Simulation summary

| compound | system | theory | remark | ⁷¹Ga NMR quadrupolar coupling parameter C_Q [MHz] |
|---|---|---|---|---|
| amorphous InGaZnO4 (cooled at 3 K/ps) | Ga atom (bonded to 4 O; 2.78 Å from the defect) at an O vacancy holding one H (charge -1; as H on metal; the missing O was bonded to 1 In, 1 Ga and 1 Zn; nearest metals In at 1.7 Å, Ga at 1.8 Å, Zn at 2.1 Å, Zn at 2.8 Å and Ga at 3.1 Å) | HSE06 on r2SCAN geometries | such values missed their lab check; a learned potential made the glass; metals trap two of the electrons, and in HSE06 such forms are almost never as stable as charge +1 | 32.7 |